SrHgF4 [P4/mmm] / r²SCAN / closest Hg–F contact distance 2.43 angstrom / closest Sr–F contact distance 2.48 angstrom
MgAu$_{3}$Ga [Pmmn] / r²SCAN / closest Au–Ga contact distance 2.54 angstrom / closest Mg–Au contact distance 2.74 angstrom